Simulation summary

Sc$_3$Te (#63) by DFT (LDA) → formation energy -0.7 eV/atom